## tetragonal Ca4Sb2O(001)/cubic Rb2SnCl6(100) heterointerface
r2SCAN+rVV10 with HSE06 band edges results
valence offset (film less substrate): 3.87 eV
conduction offset (film less substrate): 1.46 eV

## trigonal MgO2H2(0001)/cubic perovskite KTaO3(110) heterointerface
r2SCAN+rVV10 with HSE06 band edges results
valence offset (film less substrate): 0.64 eV
conduction offset (film less substrate): 3.75 eV